Si (space group Fd-3m, cubic), (310) surface plane, 18.1 Å slab with stepped termination, surface cell a = 10.18 Å, b = 10.18 Å, γ = 115°, one of its two surfaces, Si site at depth 0.64 Å from the outermost atom by r²SCAN → Bader effective charge Q 0.02 e, nearest-neighbor Si-Si distance 2.413 Å
CdSe (cadmium selenide) (space group F-43m, cubic), (111) surface plane, one face of a slab cut with steps, 21.2 Å thick, lateral cell 8.67 by 8.67 Å, included angle 60°, uppermost Cd on that face by r²SCAN (remark: may depend on the slab's thickness) → Bader atomic charge (minimum of 2 unique values) 0.74 e, QTAIM charge (higher of the 2 different values it takes) 0.81 e, shorter of the 2 distinct Cd–Se nearest-neighbour distances 2.561 Å, shortest Cd-Se interatomic distance, higher of 2 distinct values 2.615 Å
Co-Al compound CoAl (space group Pm-3m, cubic), (211) surface plane, slab thickness 16.1 Å, stepped cleavage surface, lateral cell dimensions 4.88 × 7.98 Å, Al at depth 1.03 Å from the uppermost atom by r²SCAN → Bader effective charge Q 1.60 e, shortest aluminum-cobalt distance 2.395 Å
NiGe (space group Pnma), (001) surface, MnP-type structure, axes b < a < c, 17.4 Å slab, cut between atomic planes 1.00 Å apart, with Ge outermost on both sides, reconstructed in a cell of 5.31 × 6.91 Å, for the outermost Ge atom by r²SCAN → Bader effective charge Q 0.16 e, shortest germanium-nickel distance 2.379 Å
SrO (strontium oxide) (space group Fm-3m, cubic), (211) surface plane, slab thickness 15.8 Å, stepped cleavage surface, lateral cell dimensions 7.30 × 8.94 Å, O at depth 1.10 Å from the uppermost atom by r²SCAN (remark: may depend on the slab's thickness) → Bader effective charge Q -1.50 e, shortest oxygen-strontium distance 2.256 Å
Pt2Si (platinum silicide) (space group I4/mmm, tetragonal), (110) surface plane, slab thickness 16.7 Å, stepped cleavage surface, lateral cell dimensions 5.58 × 5.96 Å, Si at depth 2.36 Å from the uppermost atom by r²SCAN → Bader effective charge Q 1.62 e, shortest silicon-platinum distance 2.433 Å
O2Si (space group P3121, trigonal), (10-10) surface plane, α-quartz structure, 17.0 Å slab, a corrugated cut whose sides interlock by 1.15 Å, with O outermost on both sides, reconstructed in a cell of 7.31 × 7.31 Å at 96°, on one of the slab's two faces, for the O atom 0.04 Å below the outermost atom by r²SCAN (remark: the slab may have begun to change phase, so it may depend on the thickness; may depend on the slab's thickness) → Bader effective charge Q -1.61 e, shortest oxygen-silicon distance 1.62 Å
Pd2Al3 (space group P-3m1), (10-10) surface, D513 structure, 18.2 Å slab, cut between atomic planes 1.22 Å apart, with Al outermost on one side and Pd and Al on the other, reconstructed in a cell of 5.16 × 8.43 Å, on the side cut with Pd and Al outermost, for the outermost Pd atom by r²SCAN → Bader effective charge Q -1.91 e, shortest palladium-aluminum distance 2.429 Å